DFT results

Compound & Space group & System & Theory & Result \\
\hline
(110) Cs$_2$Ga$_2$As$_2$O surface & #12 & 11.4 Å thick film & PBEsol & γ$_{surf}$ 0.36 J m⁻² \\
(110) PtAgCu$_2$ surface & #123 & 5.9 Å thick film & rev-vdW-DF2 & theoretical VBM–CBM gap 0.00 eV \\
Nb$_5$B$_2$As & #69 & neutral boron-on-arsenic antisite (B$_{\mathrm{As}}$), 32-atom supercell, elemental reference states & r2SCAN & formation enthalpy 1.50 eV \\
VMo$_4$Sn & #65 & - & r2SCAN & avg. distance from V to its 8 NNs 2.727 Å \\